Computed values

Within RPBE on rescaled r2SCAN geometries, cleavage through a sheet of Mn on Mo sites in the (100) plane of Mo (Im-3m) (2.52 Mn per nm² or 1 per 4 primitive cells of the plane, neutral cell, cut between atomic planes 1.58 Å apart) (remark: not checked against measurements; may be of another magnetic state) is found to have a change in the rigid work of separation per Mn atom (from the pure crystal's) of -1.25 eV, a peak traction (in rigid separation, estimated at r2SCAN's peak opening) of 35.2 GPa and a relative change in the peak traction (from the pure crystal's, estimated at r2SCAN's peak opening) of -5.2 %.